formula & space group & theory & calculated E$_g$ [eV] \\
\hline
hexagonal Ni$_3$ZnMg$_4$O$_8$ & P$\bar{6}$m2, #187 & HISS & 3.73 \\